Computed values

With r²SCAN, we obtain for Ni$_4$Pt$_2$Pd$_3$Co$_4$ (Cm, monoclinic) (remark: doubtful: it includes the strain energy of another functional's geometry) an alloy formation enthalpy from the I4/m parent compounds Co$_4$Pt$_5$Ni$_4$ and Co$_4$Pd$_5$Ni$_4$ of 6.420 meV/atom.